Simulation summary

(100)-oriented Zr5FePt2 surface (Pbam), thickness t = 10.7 Å
functional: DFT (PBEsol)
surface energy σ: 1.6 J/m2

MgRuCoGe (F-43m), neutral Mg monovacancy, relative to the pure elements, supercell of 32 atoms
functional: r2SCAN+rVV10
defect formation energy: 1.7 eV

Ca2La2Ir8As7P (I4mm)
functional: PET-OMat-S (machine-learned potential)
remark: doubtful: the cell and its end members may not have kept one structure
alloy formation enthalpy from the P4/mmm parent compounds CaLaIr4P4 and CaLaIr4As4: -1.992 meV/atom

TiSn4S9Se (Cm), sheet, 2 monolayers
functional: HSE06+D3(BJ)
CBM depth below vacuum: 5.6 eV

HfTi2GeO8 (Immm), P atom occupying an O lattice site (next to 1 Hf and 2 Ti), site fraction 1/32
functional: SevenNet-l3i5 (machine-learned potential)
energy of substitution: 7.1 eV

Au2Ag (I41/amd), neutral Ag on the Au site (next to 4 Ag and 8 Au), 24-atom simulation cell, Au-rich chemical potentials
functional: N12
remark: doubtful: it includes the strain energy of another functional's geometry
defect formation energy: 0.1 eV

Pb4CdS5 (I4/m)
functional: r2SCAN meta-GGA
average volume per atom: 25 Å³/atom

K3InBr4 (I4/mmm)
functional: DD-PBE0
calculated maximum gap around the Fermi energy: 4.333 eV
calculated E_gap (HOMO-LUMO): 4.333 eV

Y3MoC3 (Cmcm)
functional: optB86b-vdW
remark: doubtful: it includes the strain energy of another functional's geometry
E_form: -0.4 eV atom⁻¹

Cu3Zn (Pm-3m), Au substituting for Cu, 1 in 24
functional: r2SCAN meta-GGA
density of states N(E) averaged over approximately EF ± 0.4 eV: 0.271 states/eV per atom

(100)-oriented trirutile nickel tantalate surface, thickness t = 7.1 Å
functional: HSE12s
ionisation energy: 9.1 eV

(11-20)-oriented NiAs-type aluminium phosphide surface, thickness t = 5.4 Å
functional: HSE06 hybrid DFT
density of states N(E) averaged over approximately EF ± 0.4 eV: 0.253 states/eV per atom

Sc5GeTe4 (I4/m)
functional: r2SCAN+D3(BJ)-ATM+SOC
density of states N(E) averaged over approximately EF ± 0.2 eV: 0.607 states/eV per atom

SnGe3O8 (C2), Ga substituting for Ge (site 2 of 2), 1 in 6
functional: DFT (PBEsol)
energy of substitution: 2.2 eV

In7GaSe6S2 (P1), neutral Ga interstitial, 32-atom cell, from the pure elements
functional: r2SCAN+rVV10
remark: doubtful
defect formation energy: 1.7 eV

FeBiO4 (Cmmm), neutral interstitial H atom, relative to the pure elements, supercell of 24 atoms
functional: r2SCAN meta-GGA
defect formation energy: -1.2 eV

YScO3 (yttrium scandate) (Pnma), (001) surface, thickness t = 10.8 Å
functional: HSE06 hybrid DFT
CBM depth below vacuum: 1.6 eV

(10-10)-oriented CrIr5 surface (P-62m), thickness t = 16.2 Å
functional: HSE06 hybrid DFT
remark: doubtful: the cells may be in different spin or electronic states, so their differences needn't come from the stated change
density of states N(E) averaged over approximately EF ± 0.2 eV: 0.747 states/eV per atom

TaNbCu3Al3 (P4mm)
functional: SG4
density of states N(E) averaged over approximately EF ± 0.4 eV: 0.555 states/eV per atom

NbCr2Se6 (C2/m), sheet, 1 layer
functional: r2SCAN+rVV10
net magnetic moment μ: 0.6 μB per atom

Na2UF6 (P-3), Pb atom occupying a Na lattice site (site 1 of 3), site fraction 1/8
functional: DFT (PBEsol)
calculated E_gap (HOMO-LUMO): 0.000 eV

Ca2FeO3Br (P4/nmm)
functional: rVV10
remark: not the ground state
B0: 51 GPa

pseudolyonsite (copper(II) orthovanadate), Si atom occupying a vanadium lattice site, site fraction 1/4
functional: HISS
remark: not the ground state; doubtful: the cell isn't fully relaxed
calculated maximum gap around the Fermi energy: 2.376 eV
calculated E_gap (HOMO-LUMO): 2.376 eV
net spin magnetisation per cell: 5 μB
highest spin moment of any atom: 0.807 μB
expt.: undoped Cu3V2O8 (phase not stated): band gap 2.28 eV (hydrothermal sample, PVP-assisted)

ordered Hf0.6Zr0.4C (I4/mmm), neutral Hf monovacancy (site 2 of 2), relative to the pure elements, supercell of 50 atoms
functional: r2SCAN meta-GGA
defect formation energy: 9.6 eV

stannite copper zinc tin sulfide, Pt atom occupying a Zn lattice site, site fraction 1/4
functional: r2SCAN+rVV10
energy of substitution: 2.5 eV

(110)-oriented Sc4Zr5 surface (I4/mmm), thickness t = 6.7 Å
functional: r2SCAN meta-GGA
density of states N(E) averaged over approximately EF ± 0.2 eV: 1.793 states/eV per atom

(10-10)-oriented YSc2Pd4In surface (R-3m), thickness t = 4.0 Å
functional: DFT (PBEsol)
calculated band-gap energy: 0.0 eV

Mo4BSi (P4/mcc)
functional: PET-OMAD-S (machine-learned potential)
E_form: -0.4 eV atom⁻¹

ZrS2 (zirconium(IV) sulfide) (R-3m), sheet, 2 monolayers
functional: r2SCAN+D3(BJ)
cleavage energy Ecl: 0.3 J/m2

TiWMoAl (F-43m)
functional: rev-vdW-DF2
density of states N(E) averaged over approximately EF ± 0.2 eV: 1.104 states/eV per atom
mean magnitude of the group velocity on the Fermi surface: 2.539 10⁵ m/s

CaIrO3-type magnesium metasilicate, B atom occupying a Si lattice site, site fraction 1/12
functional: r2SCAN meta-GGA
net spin magnetisation per cell: 1 μB
highest spin moment of any atom: 0.505 μB

Ti3AlC (R-3m), Ni substituting for Al, 1 in 7
functional: r2SCAN+rVV10
energy of substitution: 0.9 eV